First-principles data

Within PBE, ZnZrP [No. 189] is found to have an electronic density of states near the Fermi level (within about 0.2 eV) of 0.586 states/eV per atom.
fcc nickel was studied in r²SCAN, where its electronic density of states near the Fermi level (within about 0.2 eV) equals 1.220 states/eV per atom, its average band velocity magnitude at E_F equals 3.585 10⁵ m/s, its spin polarisation of the electronic states near the Fermi level equals -76.80 % and its largest atomic spin magnetic moment equals 0.820 μ_B. Experimentally, it has an ordered moment of 0.6 μB (fcc, for Ni, 0 K, neutron diffraction).
Within optB88-vdW, RuTi [Pm-3m] (on the lattice of RuAl) is found to have an electronic density of states near the Fermi level (within about 0.2 eV) of 0.269 states/eV per atom, an average band velocity magnitude at E_F of 7.573 10⁵ m/s, a Voigt–Reuss–Hill shear modulus of 129.1 GPa, a VRH Young's modulus of 337.6 GPa, a C11 of 522.7 GPa and a C12 of 177.2 GPa.
Within PBEsol, WSiC2 [No. 156] ((0001) biaxial strain, ε_∥ = +2.25%, ε_⊥ = 0) is found to have an electronic density of states near the Fermi level (within about 0.2 eV) of 0.258 states/eV per atom, an average band velocity magnitude at E_F of 4.640 10⁵ m/s, a strain energy of 18.71 meV/atom and a half-trace of the in-plane stress tensor (compression negative) of 11.15 GPa.
NiFeB2 [No. 38] (-1% [010] uniaxial strain) was studied in r²SCAN, where its electronic density of states near the Fermi level (within about 0.2 eV) equals 0.265 states/eV per atom, its average band velocity magnitude at E_F equals 4.651 10⁵ m/s, its spin polarisation of the electronic states near the Fermi level equals 19.43 % and its largest atomic spin magnetic moment equals 1.434 μ_B.
B1 tantalum(IV) carbide was studied in rev-vdW-DF2, where its electronic density of states near the Fermi level (within about 0.2 eV) equals 0.321 states/eV per atom and its average band velocity magnitude at E_F equals 9.450 10⁵ m/s.
GeSn2C3 [P3m1] was studied in r²SCAN, where its electronic density of states near the Fermi level (within about 0.2 eV) equals 0.242 states/eV per atom.
Ta3NbC4 [C2/m] (+1.6% uniaxial strain along [010], other dimensions held) was studied in PBEsol, where its electronic density of states near the Fermi level (within about 0.2 eV) equals 0.340 states/eV per atom, its strain energy equals 4.860 meV/atom and its applied uniaxial stress (σ > 0 for tension) equals 9.643 GPa.
TaSiC2 [P63mc] was studied in PBEsol, where its electronic density of states near the Fermi level (within about 0.2 eV) equals 0.350 states/eV per atom.
mitrofanovite Pt3Te4 was studied in PBE+D3(BJ), where its electronic density of states near the Fermi level (within about 0.2 eV) equals 0.328 states/eV per atom.
Within PBEsol, NaCd [Pmmn] (-2.4% uniaxial strain along [100]) is found to have an electronic density of states near the Fermi level (within about 0.2 eV) of 0.381 states/eV per atom, a strain energy of 2.637 meV/atom and an applied uniaxial stress (σ > 0 for tension) of -0.943 GPa.
Li2BC2 [No. 139] was studied in PBEsol, where its electronic density of states near the Fermi level (within about 0.2 eV) equals 0.260 states/eV per atom.
TaHfCN [No. 156] was studied in PBE, where its electronic density of states near the Fermi level (within about 0.2 eV) equals 0.683 states/eV per atom and its average band velocity magnitude at E_F equals 3.153 10⁵ m/s.
indium monobismuthide (InBi) [No. 129] was studied in PBE, where its electronic density of states near the Fermi level (within about 0.2 eV) equals 0.266 states/eV per atom.
AgIn [P4/mmm] (+0.5% biaxial strain in the (100) plane) was studied in PBEsol, where its electronic density of states near the Fermi level (within about 0.2 eV) equals 0.331 states/eV per atom, its average band velocity magnitude at E_F equals 11.84 10⁵ m/s, its strain energy equals 0.269 meV/atom and its half-trace of the in-plane stress tensor (compression negative) equals 0.089 GPa.
Within WC, BiInCoNi2 [No. 156] is found to have an electronic density of states near the Fermi level (within about 0.2 eV) of 1.305 states/eV per atom, a spin polarisation of the electronic states near the Fermi level of -63.51 % and a largest atomic spin magnetic moment of 1.423 μ_B.
Within PBE, Al3Cu2Ir [No. 65] (ε_biax = +3.6% in the (001) plane) is found to have an electronic density of states near the Fermi level (within about 0.2 eV) of 0.292 states/eV per atom.
Within PBEsol, W7Nb [No. 65] is found to have an electronic density of states near the Fermi level (within about 0.2 eV) of 0.414 states/eV per atom.
Within r²SCAN, Ga2Pt4MnRe [No. 166] (at p = 1.5 GPa) is found to have an electronic density of states near the Fermi level (within about 0.2 eV) of 0.457 states/eV per atom and a spin polarisation of the electronic states near the Fermi level of 4.40 %.
SiTiN [No. 31] was studied in LDA, where its electronic density of states near the Fermi level (within about 0.2 eV) equals 0.911 states/eV per atom, its spin polarisation of the electronic states near the Fermi level equals -4.97 % and its largest atomic spin magnetic moment equals 0.185 μ_B.
PtNiGeSi [Pm] was studied in SCAN, where its electronic density of states near the Fermi level (within about 0.2 eV) equals 0.296 states/eV per atom.
AlHgSc6C2 [No. 123] (ε_biax = -1.5% in the (001) plane) was studied in LDA, where its electronic density of states near the Fermi level (within about 0.2 eV) equals 0.707 states/eV per atom.
NiCoIn [P63/mmc] was studied in PBEsol, where its electronic density of states near the Fermi level (within about 0.2 eV) equals 1.146 states/eV per atom, its spin polarisation of the electronic states near the Fermi level equals -35.40 % and its largest atomic spin magnetic moment equals 0.441 μ_B.
NiIrSi2 [No. 25] was studied in PBEsol, where its electronic density of states near the Fermi level (within about 0.2 eV) equals 0.285 states/eV per atom and its average band velocity magnitude at E_F equals 5.438 10⁵ m/s.